Rb3SbF6 (R3); SevenNet-l3i5 (machine-learned potential); mean atomic volume: 22 Å³/atom
ScRuZn5 (P4/mmm); PBEsol; C33: 116.8 GPa; C44: 34.26 GPa; isotropic Poisson ratio (VRH): 0.370; polycrystalline longitudinal sound velocity: 4.393 km/s; v_t (polycrystal): 1.992 km/s; θ_D from elastic constants: 263.8 K
Fe2NiAl3 (No. 123); r2SCAN; mean atomic volume: 12 Å³/atom
VFeCoNi (Pmmm); MVS (remark: doubtful); calculated electronic band gap: 0.0 eV
Zr4AgC2Bi (No. 187); LDA; N(E) within ~0.2 eV of E_F: 0.607 states/eV per atom
C7H5IO2 (No. 4), at 4.5 gigapascals; rMGGAC (remark: doubtful); electron band mass: 1.93 m_e
Mg2CdSnSe4 (Fmmm); PBEsol; N(E) within ~0.4 eV of E_F: 0.097 states/eV per atom; energy relative to the ordered Pmm2 structure: -0.051 meV atom⁻¹
MgIr2Si2 (No. 59); r2SCAN+rVV10+SOC; N(E) within ~0.2 eV of E_F: 0.291 states/eV per atom
ordered Hg0.5Cd0.5S0.5Te0.5 (No. 160); rev-vdW-DF2; mean atomic volume: 31 Å³/atom
CsRhSe2 (No. 166); RPA@r2SCAN; enthalpy of formation: -0.8 eV/atom
Rb2KRuF6 (Fm-3m); SevenNet-l3i5 (machine-learned potential); mean atomic volume: 19 Å³/atom
Sc3VO6 (No. 146); SCAN (remark: doubtful: it includes the strain energy of another functional's geometry); enthalpy of formation: -3.6 eV/atom
PdAuP2 (No. 164), at 2 gigapascals; HSE06; calculated electronic band gap: 0.0 eV
In7P5Sb2 (No. 160); HSE06; calculated electronic band gap: 0.0 eV
wurtz-kesterite Li2ZnSnS4; r2SCAN; lattice parameter along the a axis: 6.388 angstrom; lattice constant b: 6.728 angstrom; lattice parameter c: 10.20 angstrom; density: 3.168 g/cm^3; nearest-neighbor distance averaged over all atoms: 2.368 angstrom; conventional unit cell angle β: 128.7 deg [lab value: Li2ZnSnS4 (phase not stated): density = 3.173 g/cm³ (calculated from X-ray cell)]
Na3NiO2 (P42/mnm), spins ferromagnetic; r2SCAN; total magnetic moment per atom: 0.2 Bohr magnetons per atom